DFT results

With PBEsol, we obtain for the (10-10) surface of Au5Sn (R32) (8.8 Å film) a surface energy of 0.89 J/m². Calculations on BaPt₂InSn (010) (P2₁/m) (thickness t = 4.7 Å) with r2SCAN+SOC (remark: doubtful: it includes the strain energy of another functional's geometry) yield a surface energy of 0.73 J/m². Calculations on Ti₇Nb₃ (100) (C2/m) (thickness t = 13.0 Å) with HSEsol (remark: doubtful: it includes the strain energy of another functional's geometry) yield a surface energy of 2.44 J/m². Calculations on UBN (100) (Cmcm) (thickness t = 5.3 Å) with HSE06 (remark: doubtful: it includes the strain energy of another functional's geometry) yield a surface energy of 2.61 J/m². With LDA, we obtain for ZrIr₂In (100) (I4/mmm) (thickness t = 8.6 Å) (remark: doubtful: it includes the strain energy of another functional's geometry) a surface energy of 2.23 J/m². With PBEsol, we obtain for the (11-20) surface of MgCdHg3S5 (R3m) (8.3 Å film) a surface energy of 0.34 J/m². Calculations on BaOsF₆ (11-20) (R-3) (thickness t = 11.2 Å) with HISS (remark: doubtful: it includes the strain energy of another functional's geometry) yield a surface energy of 0.18 J/m². With r2SCAN, we obtain for LaZrCu (001) (Cmcm) (thickness t = 12.3 Å) a surface energy of 1.23 J/m². With PBEsol, we obtain for Nb₈Ru (101) (I4/mmm) (thickness t = 9.2 Å) a surface energy of 2.79 J/m². With PET-OMat-S (machine-learned potential), we obtain for the (0001) surface of Co4Ni3 (P63/m) (5.9 Å film) a surface energy of 2.08 J/m². With N12, we obtain for La₂Zr₂O₅Te₂ (101) (I4/mmm) (thickness t = 8.1 Å) (remark: doubtful: it includes the strain energy of another functional's geometry) a surface energy of 0.65 J/m². With HSE06, we obtain for the (110) surface of Ti3RuZn2 (P4/mmm) (10.9 Å film) (remark: doubtful: it includes the strain energy of another functional's geometry) a surface energy of 2.17 J/m². Calculations on Sr₂MgZnBi₄ (100) (I-4m2) (thickness t = 4.5 Å) with r2SCAN yield a surface energy of 0.44 J/m². With r2SCAN+SOC, we obtain for Ta₃Pd (100) (Cmmm) (thickness t = 8.6 Å) a surface energy of 2.75 J/m². With r2SCAN+SOC, we obtain for LaAgCu (100) (C2/m) (thickness t = 8.1 Å) (remark: doubtful: it includes the strain energy of another functional's geometry) a surface energy of 1.17 J/m². Calculations on the (100) surface of Mg2Cd2HgTe5 (Imm2) (6.9 Å film) with HSE06 yield a surface energy of 0.28 J/m². Calculations on BaSrPd₂P₂ (11-20) (P-3m1) (thickness t = 8.3 Å) with r2SCAN+SOC yield a surface energy of 0.99 J/m². Calculations on orthorhombic LaYO₃ (001) (Pnma) (thickness t = 8.8 Å) with WC (remark: doubtful: it includes the strain energy of another functional's geometry) yield a surface energy of 1.24 J/m². With HSE06, we obtain for Au₄In₂Sb (11-20) (R-3m) (thickness t = 5.4 Å) (remark: doubtful: it includes the strain energy of another functional's geometry) a surface energy of 0.50 J/m². Calculations on the (11-20) surface of Mn2Co2SiGe (P-6m2) (7.9 Å film) with PBEsol yield a surface energy of 2.15 J/m². Calculations on TaRuCo₂ (100) (I4/mmm) (thickness t = 3.7 Å) with r2SCAN (remark: doubtful) yield a surface energy of 2.61 J/m². With PBEsol, we obtain for the (010) surface of Mg5Sn2 (Ibam) (14.1 Å film) a surface energy of 0.69 J/m². Calculations on Ba₃MnSb₂O₆ (10-10) (P-3m1) (thickness t = 15.0 Å) with CHGNet 0.3.0 (machine-learned potential) yield a surface energy of 0.38 J/m². With PBEsol, we obtain for Cd₄S₃Te (11-20) (R3m) (thickness t = 10.6 Å) a surface energy of 0.31 J/m².